clean Ta(110), surface Ta atom (bonded to H and 10 Ta, and to C and Al of the adsorbate; level with the adsorbate-free surface's top heavy atom) beside reacted AlMe2(OiPr) (split into C5H12AlO (on Ta) and H (on Ta)), adsorbed at an areal density of 0.81/nm² by r2SCAN+rVV10 (remark: other products may be lower) -> d(Ta–H) 2.02 angstrom, length of the shortest tantalum–tantalum bond 2.77 angstrom, length of the longest tantalum–tantalum bond 3.40 angstrom, substrate–adsorbate bond distance d(Ta–C) 2.27 angstrom, substrate–adsorbate bond distance d(Ta–Al) 2.64 angstrom